{"formula": "Cd2GeSiO6", "sg": "No. 146", "case": "+2.4% uniaxial strain parallel to [0001]", "xc": "r2SCAN meta-GGA", "lowest zone-centre optic mode frequency (negative when imaginary) [cm^-1]": 111.0, "mean electronic dielectric constant ε_∞": 4.037, "mean long-wavelength refractive index": 2.009, "n_e − n_o": 0.083}
{"formula": "TiMg2GeO6", "sg": "No. 146", "xc": "MACE-MPA-0 (machine-learned potential)", "lowest zone-centre optic mode frequency (negative when imaginary) [cm^-1]": 178.7}
{"formula": "ZnHgS2", "sg": "No. 156", "case": "+1% biaxial strain parallel to (10-10)", "xc": "GGA-PBEsol", "lowest zone-centre optic mode frequency (negative when imaginary) [cm^-1]": 39.65}
{"formula": "TaNbV3Mn", "sg": "R3m", "xc": "MACE-MPA-0 (machine-learned potential)", "lowest zone-centre optic mode frequency (negative when imaginary) [cm^-1]": 140.5}
{"formula": "TeSe3", "sg": "No. 123", "case": "+0.8% uniaxial strain parallel to [001]", "xc": "DFT-LDA", "lowest zone-centre optic mode frequency (negative when imaginary) [cm^-1]": 62.90}
{"formula": "CdCl2-type nickelous chloride", "sg": "No. 166", "case": "+2% biaxial strain parallel to (0001)", "xc": "DFT-LDA", "lowest zone-centre optic mode frequency (negative when imaginary) [cm^-1]": 183.9}
{"formula": "B2 MgAu", "sg": "No. 221", "case": "+1.2% uniaxial strain parallel to [001]", "xc": "GGA-PBE", "lowest zone-centre optic mode frequency (negative when imaginary) [cm^-1]": 187.8}
{"formula": "Ti2CO2", "sg": "I-4m2", "case": "+3% uniaxial strain along [100]", "xc": "GGA-PBEsol", "lowest zone-centre optic mode frequency (negative when imaginary) [cm^-1]": 156.0}
{"formula": "hexagonal-diamond Ge", "sg": "P63/mmc", "case": "at 3 GPa", "xc": "PET-MAD-S 1.6 (machine-learned potential)", "lowest zone-centre optic mode frequency (negative when imaginary) [cm^-1]": 58.37}
{"formula": "magnesium silicon nitride", "sg": "No. 160", "case": "+3% biaxial strain parallel to (0001)", "xc": "PET-OMat-S+D3(BJ) (machine-learned potential)", "lowest zone-centre optic mode frequency (negative when imaginary) [cm^-1]": 231.8}
{"formula": "scandium orthotantalate", "sg": "No. 36", "xc": "SevenNet-l3i5 (machine-learned potential)", "lowest zone-centre optic mode frequency (negative when imaginary) [cm^-1]": 28.45}
{"formula": "cubic perovskite CaSnO3", "sg": "Pm-3m", "xc": "rigid-ion Morse (force field)", "lowest zone-centre optic mode frequency (negative when imaginary) [cm^-1]": -37.86}